Simulation summary

At the HSE06 hybrid DFT level, Pb2ReO5 in P2/c shows a computed band gap of 1.19 eV.
According to r2SCAN meta-GGA, B2 Rh3 Y1 in P6/mmm, no. 191 has a resistivity times mean free path along worst axis of 28.5 ×10⁻¹⁶ Ω m².